Computed values

* NbCu2(100) in I4/mmm, tetragonal, 4.1 Å thick: DFT-r2SCAN calculated bandgap 0.00 eV
* Zr6FeSi2 in P31m, trigonal, Pb_Si defect, substitution level 1/6: DFT-HSE06 (remark: doubtful: the cells may differ in a second way, such as a distortion that only some of them made, so their differences needn't come from the stated change) density of states within about 0.4 eV of the Fermi energy 0.627 states/eV per atom
* Ni2AuSn(101) in I4/mmm, tetragonal, 13.2 Å thick: DFT-PBEsol density of states within about 0.2 eV of the Fermi energy 0.584 states/eV per atom
* V4Mo, slab model of the (0001) surface, around 9 Å thick, {111} surface in the parent cubic setting, substitutional Nb on the outermost V sites: DFT-PBEsol mean nearest-neighbor separation 2.531 Å, z_max − z_min of the atomic positions 7.723 Å, distance from a substituent to the closest unsubstituted atom of the slab 2.590 Å